Calculations on an Ir vacancy in the (311) surface of fcc Ir (unreconstructed) with r2SCAN (remark: not checked against measurements) yield a formation energy, with the bulk as the reference state of 0.60 eV.
Calculations on atomic Ni adsorbed on Ni/Si-terminated NiSi(111) with RPBE//rev-vdW-DF2 (remark: the same calculation in rev-vdW-DF2 missed its lab check) yield an E_f vs. bulk Ni of -0.59 eV.
Calculations on NbCp2 adsorbed on Si-terminated NbSi2(10-12) with RPBE//rev-vdW-DF2 (remark: the same calculation in rev-vdW-DF2 missed its lab check) yield an E_f [reference phases: Nb(s), CH4(g), H2(g)] of 12.38 eV.
Calculations on surface-bound SiH2N(CH3)2 on silicon-terminated CoSi2(111) with RPBE//rev-vdW-DF2 (remark: the same calculation in rev-vdW-DF2 missed its lab check) yield a formation energy with CH4(g), NH3(g), SiH4(g) and H2(g) as reference species of 1.36 eV.